DFT-LDA run on Na2O2Sr(11-20) slab (P-3m1), film thickness 7.5 Å finished: electron affinity = 1.5 eV
MACE-MPA-0 (machine-learned potential) run on Cu2LaSbSn(110) slab (P4/nmm), film thickness 4.4 Å (remark: doubtful: the cells may differ in a second way, such as a distortion that only some of them made, so their differences needn't come from the stated change) finished: surface energy = 0.7 J/m2
HISS run on As2Ca2Ra(11-20) slab (P-3m1), film thickness 7.3 Å finished: ionization energy = 4.0 eV
AM05 run on Ti3VO8 (C222) (remark: doubtful: it includes the strain energy of another functional's geometry) finished: energy of mixing from TiO2 and VO2 in the I41/amd structure = 25.83 meV/atom
DFT (r2SCAN) run on Ba2Zn (I4/mmm), (110) surface, 8.6 Å film finished: work function = 2.5 eV
r²SCAN+D3(BJ) run on Hf4S8Se2V (Cm), 2D sheet, 2-layer-thick film finished: largest spin moment on one atom = 1.115 μB
r²SCAN+D3(BJ) run on GaIn7Se5Te3 (P3m1), neutral In vacancy (site 1 of 7), 48 atoms per supercell, pure elements as reference finished: formation energy = 3.2 eV
PBEsol+D3(BJ) run on BrCaI2Rb(010) slab (P21/m), film thickness 6.9 Å finished: electron affinity = 2.4 eV
PBEsol+D3(BJ) run on ordered Cs2As0.5P2.5 (Cm) finished: formation energy = -0.6 eV/atom
r²SCAN+D3(BJ)-ATM+SOC run on TaMoS3Se (P3m1), neutral S vacancy (site 6 of 6), 36-atom cell finished: density of states within about 0.4 eV of the Fermi level = 0.271 states/eV per atom
PBEsol+D3(BJ) run on Mg2Cd3S5 (R3m), Ag substituting for Mg (site 1 of 2), 1 in 8 (remark: doubtful: the moment doesn't fit the electron count, so bands are partly filled on this k-mesh) finished: theoretical widest gap near the Fermi level = 1.321 eV, theoretical gap between filled and empty levels = 0.000 eV
DFT (r2SCAN) run on Hf3MgN(110) slab (Cmcm), film thickness 12.5 Å finished: mean distance to the nearest neighbour = 2.334 Å, distance between the film's outermost nuclei = 11.46 Å, shortest distance between two atoms = 2.008 Å
rMS-RPBEl run on Ta5Nb3C2N2 (P3m1), neutral C vacancy (site 2 of 2), 48-atom cell finished: density of states within about 0.4 eV of the Fermi level = 0.424 states/eV per atom
hybrid DFT (HSE06) run on BiO12Sc6 (R-3) finished: density of states within about 0.4 eV of the Fermi level = 0.427 states/eV per atom
DFT (PBEsol) run on TaRuO4 (I41md) finished: net magnetic moment = 0.1 μB/atom
DFT (r2SCAN) run on Nb4Ru (P-1), neutral Nb vacancy (next to 12 Nb and 2 Ru), ruthenium-rich, 35 atoms/cell finished: formation energy = 3.2 eV
rev-vdW-DF2 run on marrite (AgAsPbS3), (001) surface, film thickness 10.9 Å (remark: doubtful: it includes the strain energy of another functional's geometry) finished: surface energy = 0.4 J/m2
hybrid DFT (HSE06) run on Ga2La5 (C2/c) finished: theoretical band gap = 0.0 eV
hybrid DFT (HSE06) run on Hf3Mg2O10Ti (Cm) (remark: doubtful: it includes the strain energy of another functional's geometry) finished: energy of mixing from MgTi2O5 and MgHf2O5 in the Cmcm structure = 10.89 meV/atom
hybrid DFT (HSE06) run on cubic perovskite strontium titanate, neutral Ti-on-Sr antisite defect, 40 atoms per supercell, pure elements as reference (remark: doubtful: it includes the strain energy of another functional's geometry) finished: formation energy = 3.8 eV
DFT (PBEsol) run on CaC6 (R-3m) finished: volume = 10 Å³/atom
DFT (PBEsol) run on ordered MnP0.5As0.5 (Pmn21), neutral As vacancy, 32 atoms per supercell, pure elements as reference finished: formation energy = 3.0 eV
optB88-vdW run on Cr2K2O8Sr (R-3m), neutral Sr vacancy, 52-atom host supercell (remark: doubtful: the cell's symmetry or starting geometry may have kept it from a lower structure) finished: theoretical widest gap near the Fermi level = 2.726 eV, theoretical gap between filled and empty levels = 0.000 eV
EV93 run on CrO6OsTl(11-20) slab (P312), film thickness 5.1 Å finished: net magnetic moment = 0.1 μB/atom
vdW-DF3-opt1 run on Na2ZnPH (P21/m), (100) surface, 12.0 Å film (remark: doubtful: it includes the strain energy of another functional's geometry) finished: surface energy = 0.4 J/m2
hybrid DFT (HSE06) run on Pd3Au2In2 (R-3m) finished: density of states within about 0.4 eV of the Fermi level = 0.275 states/eV per atom
B3LYP run on Hf3PtS4Se4 (Cm), neutral S vacancy (site 1 of 4), 24-atom host supercell finished: theoretical widest gap near the Fermi level = 1.628 eV, theoretical gap between filled and empty levels = 1.628 eV
rVV10 run on InBiS (C2/m), sheet, 3 layers finished: hole mass (harmonic mean over directions) = 0.149 m_e
rev-vdW-DF2 run on WMo3Cu2Al10 (Cmmm) finished: density of states within about 0.4 eV of the Fermi level = 0.192 states/eV per atom
DFT (PBEsol) run on GaLa2Pt (P21/m) finished: density of states within about 0.2 eV of the Fermi level = 0.985 states/eV per atom, shear modulus (Hill average) = 11.14 GPa, Young's modulus (Hill average) = 31.64 GPa, Poisson's ratio (Hill average) = 0.420, longitudinal speed of sound in a polycrystal = 3.032 km/s, transverse speed of sound in a polycrystal = 1.125 km/s
SevenNet-l3i5 (machine-learned potential) run on Hg2Se4TeZn3 (R3m), neutral Zn vacancy (next to 4 Se), 40 atoms per supercell, pure elements as reference finished: formation energy = 2.4 eV
HISS run on In2PAs (Pmn21), (100) surface, 4.2 Å film finished: electron affinity = 3.4 eV